| compound | space group | theory | result |
|---|---|---|---|
| L10 Ni2FeGa | I4/mmm | r2SCAN | electrons per atom (filled shells, Ni 3d) 8.9; band centre from the Fermi level (filled shells, Ni 3d) -2.55 eV; electrons per atom (filled shells, Fe 3d) 6.6; band centre from the Fermi level (filled shells, Fe 3d) -3.72 eV; electrons per atom (filled shells, Ga 4s) 1.3; band centre from the Fermi level (filled shells, Ga 4s) -7.98 eV |
| CaSb2 | P21/m | r2SCAN+rVV10 | unscreened plasma energy of free electrons 2.40 eV; least unscreened plasma energy over polarisations 1.36 eV; lowest plasmon 14.44 eV; sunlight absorbed by an opaque piece 46 %; daylight through a 10 nm film 20 %; width of hyperbolic range 0.02 eV |